Simulation summary

CaMg2 (Fd-3m) | DFT (r2SCAN) | reflectivity for light of wavelength 450 nm: 55 % | reflectivity for light of wavelength 550 nm: 82 % | reflectivity for light of wavelength 633 nm: 87 % | reflectivity for light of wavelength 650 nm: 87 %